DFT results

formula, theory, rigid work of separation [J m⁻²], interface distance d [Å], work function Φ of the contact [eV], vacuum level (VL) shift due to the added sheet [eV]
VS2/monolayer arsenene junction, r2SCAN+rVV10, 0.290, 3.27, 5.68, -0.528